{"compound": "Mn3Sn2", "space_group": "R-3m", "method": "MACE-MPA-0 (machine-learned potential)", "remark": "not the ground state", "formation energy [eV per atom]": 0.0}
{"compound": "Hg2NbF6", "space_group": "P-31m", "method": "BEEF-vdW", "remark": "doubtful: it includes the strain energy of another functional's geometry", "formation energy [eV per atom]": -2.4}
{"compound": "Pb3Sn3Te5Se", "space_group": "C2/m", "method": "GGA-PBEsol", "formation energy [eV per atom]": -0.4}
{"compound": "LaRhGa4SiGe", "space_group": "P4mm", "method": "PET-OMat-S (machine-learned potential)", "formation energy [eV per atom]": -0.5}
{"compound": "TaSn3SSe7", "space_group": "Pm", "system": "ultrathin sheet, 1 ML", "method": "r2SCAN+D3(BJ)", "formation energy [eV per atom]": -0.5}
{"compound": "CsRbH2Br2Cl2", "space_group": "C2", "method": "PET-OMat-S (machine-learned potential)", "formation energy [eV per atom]": -1.3}
{"compound": "Ca2LaNi", "space_group": "P4mm", "method": "MACE-MPA-0 (machine-learned potential)", "formation energy [eV per atom]": -0.1}
{"compound": "InGa3N2Sb2", "space_group": "C2", "method": "PET-OMat-S (machine-learned potential)", "formation energy [eV per atom]": 0.0}